When the gas-phase reaction YI3 → YI2 + I is calculated with a collision-limit estimate on CCSD(T)//PBE0-D3(BJ) (remark: not checked against measurements), the upper bound on log10(k∞/s⁻¹) at 200 °C is -24.4, the upper bound on log10(k∞/s⁻¹) at 300 °C is -17.2 and the upper bound on log10(k∞/s⁻¹) at 400 °C is -12.1. We ran a collision-limit estimate on CCSD(T)//PBE0-D3(BJ) on the gas-phase reaction CH2Br2 → CHBr2 + H (remark: not checked against measurements) and found that its upper bound on log10(k∞/s⁻¹) at 200 °C is -27.7, its upper bound on log10(k∞/s⁻¹) at 300 °C is -19.8 and its upper bound on log10(k∞/s⁻¹) at 400 °C is -14.3. We ran a collision-limit estimate on ωB97M(2)//PBE0-D3(BJ) on the gas-phase reaction Be(OH)2 → Be(OH) + OH (remark: not checked against measurements) and found that its upper bound on log10(k∞/s⁻¹) at 200 °C is -45.2, its upper bound on log10(k∞/s⁻¹) at 300 °C is -34.3 and its upper bound on log10(k∞/s⁻¹) at 400 °C is -26.7. When the gas-phase reaction BCl2 → BCl + Cl is calculated with a collision-limit estimate on CCSD(T)//PBE0-D3(BJ) (remark: not checked against measurements), the upper bound on log10(k∞/s⁻¹) at 200 °C is -19.7, the upper bound on log10(k∞/s⁻¹) at 300 °C is -13.6 and the upper bound on log10(k∞/s⁻¹) at 400 °C is -9.3.